Computed values

According to DFT-HSE06, a (100) slab of LiMgBN2 (I-4m2) (7.6 Å thick film) has a mean nearest-neighbour (NN) spacing of 1.605 Å, a slab thickness d between the centres of the outermost atoms of 5.762 Å and a closest atom–atom distance of 1.317 Å.
At the DFT-r2SCAN level, Ba2Au6Tl3In3 (Pm) shows a V/N of 25 A^3/atom.